Simulation summary

- Ba1 Mg1 O6 Sr1 Ta1 [F4̄3m], Mg_Sr (q = 0), 40-atom host supercell, chemical potentials taken from the elemental phases: GGA-PBEsol defect formation enthalpy ΔHf 2.52 eV
- Al3 Cu1 Nb2 [R3̄m], V_Al (q = 0), 24-atom host supercell, chemical potentials taken from the elemental phases: MS1 (remark: doubtful: it includes the strain energy of another functional's geometry) defect formation enthalpy ΔHf 3.04 eV
- NiPt [C2/m], neutral Ni vacancy (next to 4 Ni and 8 Pt), 32-atom cell, Ni-rich: r2SCAN+rVV10 (remark: doubtful: it includes the strain energy of another functional's geometry) defect formation enthalpy ΔHf 1.49 eV
- Ta6WC7 [P-1], neutral C vacancy (site 2 of 4), 42-atom cell, from the pure elements: MACE-MPA-0 (machine-learned potential) defect formation enthalpy ΔHf 0.14 eV